Computed values

r²SCAN run on alpha-Ge, vanadium interstitial migration, path: the lowest for long-range travel, charge +2 (remark: a doubtful electronic state; this method missed its lab check) finished: migration barrier at a hydrostatic volumetric strain of -1.5% = 1.067 eV, migration barrier at a hydrostatic volumetric strain of +1.5% = 0.943 eV, lowest migration barrier over all orientations under -2% biaxial strain in the (001) plane = 1.069 eV, lowest migration barrier over all orientations under +2% biaxial strain in the (001) plane = 0.875 eV, migration energy at -1% strain under uniaxial stress along [110], most favorable orientation = 1.017 eV, migration energy at +1% strain under uniaxial stress along [110], most favorable orientation = 0.965 eV
r²SCAN run on monoclinic ZrO2, Zr-vacancy-assisted migration of Zr-site Ti, path: the lowest for long-range travel along one line, charge -4 (remark: a rival form or path lies close; not checked against measurements) finished: migration barrier at a hydrostatic volumetric strain of -1.5% = 2.303 eV, migration barrier at a hydrostatic volumetric strain of +1.5% = 2.286 eV, migration energy at -2% biaxial strain in the (001) plane = 2.466 eV, migration energy at +2% biaxial strain in the (001) plane = 2.036 eV, activation energy for migration with uniaxial stress along [100] giving -1% strain = 2.294 eV, activation energy for migration with uniaxial stress along [100] giving +1% strain = 2.299 eV
r²SCAN run on cubic Sc2O3 (space group Ia-3), N migration by the vacancy mechanism, path: the lowest for long-range travel, on O's site, paired with a vacancy of O, charge +1 (remark: a rival form or path lies close; not checked against measurements) finished: migration barrier at a hydrostatic volumetric strain of -1.5% = 1.598 eV, migration barrier at a hydrostatic volumetric strain of +1.5% = 1.460 eV, lowest migration barrier over all orientations under -2% biaxial strain in the (001) plane = 1.575 eV, lowest migration barrier over all orientations under +2% biaxial strain in the (001) plane = 1.278 eV, migration energy at -1% strain under uniaxial stress along [110], most favorable orientation = 1.561 eV, migration energy at +1% strain under uniaxial stress along [110], most favorable orientation = 1.462 eV
r²SCAN run on zircon-type HfSiO4, B interstitial migration, path: the lowest for long-range travel along one line, charge +3 (remark: not checked against measurements) finished: migration barrier at a hydrostatic volumetric strain of -1.5% = 0.572 eV, migration barrier at a hydrostatic volumetric strain of +1.5% = 0.497 eV, migration energy at -2% biaxial strain in the (001) plane = 0.653 eV, migration energy at +2% biaxial strain in the (001) plane = 0.422 eV, migration energy at -1% strain under uniaxial stress along [100], most favorable orientation = 0.554 eV, migration energy at +1% strain under uniaxial stress along [100], most favorable orientation = 0.496 eV
r²SCAN run on 4H-SiC, Si-vacancy-assisted migration of Si-site Se, path: the lowest for long-range travel within one plane, charge -2 (remark: a rival form or path lies close; not checked against measurements) finished: migration barrier at a hydrostatic volumetric strain of -1.5% = 5.215 eV, migration barrier at a hydrostatic volumetric strain of +1.5% = 5.086 eV, migration energy at -2% biaxial strain in the (001) plane = 5.344 eV, migration energy at +2% biaxial strain in the (001) plane = 4.976 eV, migration energy at -1% strain under uniaxial stress along [100], most favorable orientation = 5.128 eV, migration energy at +1% strain under uniaxial stress along [100], most favorable orientation = 5.123 eV
GGA-PBEsol run on Al (space group Fm-3m), H migration by the interstitial mechanism, path: the lowest for long-range travel (remark: a rival form or path lies close; this method missed its lab check) finished: migration barrier at a hydrostatic volumetric strain of -1.5% = 0.174 eV, migration barrier at a hydrostatic volumetric strain of +1.5% = 0.169 eV, lowest migration barrier over all orientations under -2% biaxial strain in the (111) plane = 0.163 eV, lowest migration barrier over all orientations under +2% biaxial strain in the (111) plane = 0.150 eV, migration energy at -1% strain under uniaxial stress along [100], most favorable orientation = 0.172 eV, migration energy at +1% strain under uniaxial stress along [100], most favorable orientation = 0.171 eV
r²SCAN run on m-HfO2, Be interstitial migration, path: the lowest for long-range travel along one line, charge +2 (remark: a rival form or path lies close; not checked against measurements) finished: migration barrier at a hydrostatic volumetric strain of -1.5% = 0.657 eV, migration barrier at a hydrostatic volumetric strain of +1.5% = 0.544 eV, migration energy at -2% biaxial strain in the (001) plane = 0.564 eV, migration energy at +2% biaxial strain in the (001) plane = 0.609 eV, activation energy for migration with uniaxial stress along [100] giving -1% strain = 0.626 eV, activation energy for migration with uniaxial stress along [100] giving +1% strain = 0.572 eV
r²SCAN run on rock salt MgO, Li interstitial migration, path: the lowest for long-range travel, charge +1 (remark: not checked against measurements) finished: migration barrier at a hydrostatic volumetric strain of -1.5% = 1.514 eV, migration barrier at a hydrostatic volumetric strain of +1.5% = 1.399 eV, lowest migration barrier over all orientations under -2% biaxial strain in the (001) plane = 1.338 eV, lowest migration barrier over all orientations under +2% biaxial strain in the (001) plane = 1.047 eV, migration energy at -1% strain under uniaxial stress along [110], most favorable orientation = 1.437 eV, migration energy at +1% strain under uniaxial stress along [110], most favorable orientation = 1.325 eV
GGA-PBEsol run on MnP-type NiSi (space group Pnma), Sn migration by the vacancy mechanism, path: the lowest for long-range travel along one line, on Ni's site, paired with a vacancy of Ni (remark: a rival form or path lies close; not checked against measurements) finished: migration barrier at a hydrostatic volumetric strain of -1.5% = 2.455 eV, migration barrier at a hydrostatic volumetric strain of +1.5% = 2.334 eV, migration energy at -2% biaxial strain in the (001) plane = 2.699 eV, migration energy at +2% biaxial strain in the (001) plane = 2.053 eV, activation energy for migration with uniaxial stress along [100] giving -1% strain = 2.493 eV, activation energy for migration with uniaxial stress along [100] giving +1% strain = 2.316 eV
r²SCAN run on rutile SnO2, O-vacancy-assisted migration of O-site F, path: the lowest for long-range travel, charge +3 (remark: the pair may not be bound; a rival form or path lies close; not checked against measurements) finished: migration barrier at a hydrostatic volumetric strain of -1.5% = 1.487 eV, migration barrier at a hydrostatic volumetric strain of +1.5% = 1.502 eV, migration energy at -2% biaxial strain in the (001) plane = 1.448 eV, migration energy at +2% biaxial strain in the (001) plane = 1.520 eV, migration energy at -1% strain under uniaxial stress along [100], most favorable orientation = 1.442 eV, migration energy at +1% strain under uniaxial stress along [100], most favorable orientation = 1.450 eV
r²SCAN run on theta-Al2O3, Cu interstitial migration, path: the lowest for long-range travel along one line, charge +1 (remark: not checked against measurements) finished: migration barrier at a hydrostatic volumetric strain of -1.5% = 0.063 eV, migration barrier at a hydrostatic volumetric strain of +1.5% = 0.079 eV, migration energy at -2% biaxial strain in the (001) plane = 0.054 eV, migration energy at +2% biaxial strain in the (001) plane = 0.090 eV, activation energy for migration with uniaxial stress along [100] giving -1% strain = 0.072 eV, activation energy for migration with uniaxial stress along [100] giving +1% strain = 0.068 eV
r²SCAN run on rhombohedral LaAlO3 (space group R-3c, no. 167), H interstitial migration, path: the lowest for long-range travel, charge +1 (remark: rough, as the host's stress is far from linear; a rival form or path lies close; an unconfirmed saddle; not checked against measurements) finished: migration barrier at a hydrostatic volumetric strain of -1.5% = 0.233 eV, migration barrier at a hydrostatic volumetric strain of +1.5% = 0.206 eV, migration energy at +2% biaxial strain in the (001) plane = 0.201 eV
GGA-PBEsol run on fluorite-type CoSi2 (space group Fm-3m, no. 225), Si-vacancy-assisted migration of Si-site P, path: the lowest for long-range travel (remark: a rival form or path lies close; not checked against measurements) finished: migration barrier at a hydrostatic volumetric strain of -1.5% = 2.130 eV, migration barrier at a hydrostatic volumetric strain of +1.5% = 2.015 eV, lowest migration barrier over all orientations under -2% biaxial strain in the (001) plane = 1.947 eV, lowest migration barrier over all orientations under +2% biaxial strain in the (001) plane = 1.695 eV, migration energy at -1% strain under uniaxial stress along [100], most favorable orientation = 1.982 eV, migration energy at +1% strain under uniaxial stress along [100], most favorable orientation = 2.013 eV
r²SCAN run on wurtzite GaN, Ga-vacancy-assisted migration of Ga-site Sc, path: the lowest for long-range travel within one plane, charge -3 (remark: a rival form or path lies close; not checked against measurements) finished: migration barrier at a hydrostatic volumetric strain of -1.5% = 2.218 eV, migration barrier at a hydrostatic volumetric strain of +1.5% = 2.292 eV, migration energy at -2% biaxial strain in the (001) plane = 2.036 eV, migration energy at +2% biaxial strain in the (001) plane = 2.450 eV, migration energy at -1% strain under uniaxial stress along [100], most favorable orientation = 2.119 eV, migration energy at +1% strain under uniaxial stress along [100], most favorable orientation = 2.236 eV
GGA-PBEsol run on rock salt TiN, Ti-vacancy-assisted migration of Ti-site Ta, path: the lowest for long-range travel (remark: a rival form or path lies close; not checked against measurements) finished: migration barrier at a hydrostatic volumetric strain of -1.5% = 5.210 eV, migration barrier at a hydrostatic volumetric strain of +1.5% = 4.856 eV, lowest migration barrier over all orientations under +2% biaxial strain in the (001) plane = 4.274 eV, migration energy at -1% strain under uniaxial stress along [100], most favorable orientation = 4.924 eV, migration energy at +1% strain under uniaxial stress along [100], most favorable orientation = 4.877 eV
r²SCAN run on Cu2O (space group Pn-3m), Li migration by the interstitial mechanism, path: the lowest for long-range travel, charge +1 (remark: not checked against measurements) finished: migration barrier at a hydrostatic volumetric strain of -1.5% = 0.136 eV, migration barrier at a hydrostatic volumetric strain of +1.5% = 0.047 eV, lowest migration barrier over all orientations under -2% biaxial strain in the (001) plane = 0.080 eV, lowest migration barrier over all orientations under +2% biaxial strain in the (001) plane = 0.065 eV, migration energy at -1% strain under uniaxial stress along [110], most favorable orientation = 0.085 eV, migration energy at +1% strain under uniaxial stress along [110], most favorable orientation = 0.081 eV
r²SCAN run on C-type Y2O3, Mg interstitial migration, path: the lowest for long-range travel, charge +2 (remark: a rival form or path lies close; not checked against measurements) finished: migration barrier at a hydrostatic volumetric strain of -1.5% = 1.095 eV, migration barrier at a hydrostatic volumetric strain of +1.5% = 1.103 eV, lowest migration barrier over all orientations under -2% biaxial strain in the (001) plane = 1.038 eV, lowest migration barrier over all orientations under +2% biaxial strain in the (001) plane = 1.029 eV, migration energy at -1% strain under uniaxial stress along [110], most favorable orientation = 1.047 eV, migration energy at +1% strain under uniaxial stress along [110], most favorable orientation = 1.063 eV
r²SCAN run on wurtzite AlN (space group P63mc), W migration by the interstitial mechanism, path: the lowest for long-range travel within one plane, charge +2 (remark: the supercell may bias an open shell's anisotropy; not checked against measurements) finished: migration barrier at a hydrostatic volumetric strain of -1.5% = 2.037 eV, migration barrier at a hydrostatic volumetric strain of +1.5% = 1.775 eV, migration energy at -2% biaxial strain in the (001) plane = 2.069 eV, migration energy at +2% biaxial strain in the (001) plane = 1.706 eV, migration energy at -1% strain under uniaxial stress along [100], most favorable orientation = 1.869 eV, migration energy at +1% strain under uniaxial stress along [100], most favorable orientation = 1.870 eV
GGA-PBEsol run on Rh (space group Fm-3m), Ta migration by the vacancy mechanism, path: the lowest for long-range travel, on Rh's site, paired with a vacancy of Rh (remark: a rival form or path lies close; this method missed its lab check) finished: migration barrier at a hydrostatic volumetric strain of -1.5% = 2.089 eV, migration barrier at a hydrostatic volumetric strain of +1.5% = 1.934 eV, lowest migration barrier over all orientations under -2% biaxial strain in the (111) plane = 2.089 eV, lowest migration barrier over all orientations under +2% biaxial strain in the (111) plane = 1.817 eV, migration energy at -1% strain under uniaxial stress along [100], most favorable orientation = 1.956 eV, migration energy at +1% strain under uniaxial stress along [100], most favorable orientation = 1.880 eV
r²SCAN run on zinc blende ZnS (space group F-43m, no. 216), S-vacancy-assisted migration of S-site Cl, path: the lowest for long-range travel, charge +1 (remark: a rival form or path lies close; not checked against measurements) finished: migration barrier at a hydrostatic volumetric strain of -1.5% = 2.892 eV, migration barrier at a hydrostatic volumetric strain of +1.5% = 2.434 eV, lowest migration barrier over all orientations under +2% biaxial strain in the (001) plane = 2.396 eV, migration energy at -1% strain under uniaxial stress along [110], most favorable orientation = 2.713 eV, migration energy at +1% strain under uniaxial stress along [110], most favorable orientation = 2.543 eV
GGA-PBEsol run on Mo (space group Im-3m), B migration by the interstitial mechanism, path: the lowest for long-range travel (remark: this method missed its lab check) finished: migration barrier at a hydrostatic volumetric strain of -1.5% = 1.263 eV, migration barrier at a hydrostatic volumetric strain of +1.5% = 1.237 eV, lowest migration barrier over all orientations under -2% biaxial strain in the (110) plane = 1.132 eV, lowest migration barrier over all orientations under +2% biaxial strain in the (110) plane = 1.277 eV, migration energy at -1% strain under uniaxial stress along [100], most favorable orientation = 1.174 eV, migration energy at +1% strain under uniaxial stress along [100], most favorable orientation = 1.307 eV
r²SCAN run on HfZrO4 (space group Pc, no. 7), In interstitial migration, an ordered alloy, path: the lowest for long-range travel along one line, charge +1 (remark: a rival form or path lies close; not checked against measurements) finished: migration barrier at a hydrostatic volumetric strain of -1.5% = 1.536 eV, migration barrier at a hydrostatic volumetric strain of +1.5% = 1.338 eV, migration energy at -2% biaxial strain in the (001) plane = 1.870 eV, activation energy for migration with uniaxial stress along [100] giving -1% strain = 1.580 eV, activation energy for migration with uniaxial stress along [100] giving +1% strain = 1.281 eV
r²SCAN run on diamond cubic Si, Co interstitial migration, path: the lowest for long-range travel, charge 0 (remark: a rival form or path lies close; a doubtful electronic state; this method missed its lab check) finished: migration barrier at a hydrostatic volumetric strain of -1.5% = 0.286 eV, migration barrier at a hydrostatic volumetric strain of +1.5% = 0.195 eV, lowest migration barrier over all orientations under +2% biaxial strain in the (001) plane = 0.146 eV, migration energy at -1% strain under uniaxial stress along [110], most favorable orientation = 0.244 eV, migration energy at +1% strain under uniaxial stress along [110], most favorable orientation = 0.209 eV
r²SCAN run on zinc blende GaP (space group F-43m, no. 216), Ga-vacancy-assisted migration of Ga-site Ge, path: the lowest for long-range travel, charge -2 (remark: not checked against measurements) finished: migration barrier at a hydrostatic volumetric strain of -1.5% = 2.309 eV, migration barrier at a hydrostatic volumetric strain of +1.5% = 2.303 eV, lowest migration barrier over all orientations under +2% biaxial strain in the (001) plane = 2.174 eV, migration energy at -1% strain under uniaxial stress along [110], most favorable orientation = 2.244 eV, migration energy at +1% strain under uniaxial stress along [110], most favorable orientation = 2.277 eV